DFT results

* Ba2Pd6Si (Immm): r²SCAN magnetic moment 0.00 μB per atom
* NaSrWReO₈ (I-4): HSE06 magnetic moment 0.00 μB per atom
* Ti₂BN (Pmma): r²SCAN magnetic moment 0.00 μB per atom
* BiSbO3 (Imma): r²SCAN magnetic moment 0.00 μB per atom
* ScNb₃Mo₂N₆ (P-6): r²SCAN magnetic moment 0.00 μB per atom
* Ca₅Pd₂ (C2/c): r²SCAN magnetic moment 0.00 μB per atom
* CsB2C4N (Amm2): r²SCAN magnetic moment 0.00 μB per atom
* NaCu₂Sn (P-3m1): r2SCAN+rVV10 magnetic moment 0.00 μB per atom
* FeNiSi (Pnma): r²SCAN magnetic moment 0.00 μB per atom
* Pb₈Zr₅Ti₃O₂₄ (Pm): HSE06 magnetic moment 0.00 μB per atom
* YMoS₃ (P-31m): r²SCAN magnetic moment 0.00 μB per atom
* Be₃TaN₃ (P-6m2): r2SCANh magnetic moment 0.00 μB per atom
* Co₄GaGeAs₂ (Pm): r2SCAN+rVV10 magnetic moment 0.00 μB per atom
* W₂ReRh₃ (P2/c): r²SCAN magnetic moment 0.00 μB per atom
* Ca3GeSe2S2 (Cmc21): r2SCAN+rVV10 magnetic moment 0.00 μB per atom
* Bi₂Ti₂O₇ (Fd-3m): r2SCAN+U magnetic moment 0.00 μB per atom
* MoB₂O₆ (P2/m): r²SCAN magnetic moment 0.00 μB per atom
* Mn₃Ir₂Sb₃ (Imm2): r²SCAN magnetic moment 1.42 μB per atom
* Sr₉In₂As₆Te₃ (Aem2): r2SCAN+rVV10 magnetic moment 0.00 μB per atom
* Cu₂S₃ (P3m1): r²SCAN magnetic moment 0.00 μB per atom
* Sm6Ni16Si7 (Fm-3m): r²SCAN (remark: 4f moments left out; the magnetic order is undecided) magnetic moment 0.11 μB per atom
* SrLaAlZrO₆ (R3): r²SCAN magnetic moment 0.00 μB per atom
* LaIr₂Zn₂ (P4/mmm): r²SCAN magnetic moment 0.00 μB per atom
* Hf3GaGe4Te (I-4m2): r2SCAN+rVV10 magnetic moment 0.00 μB per atom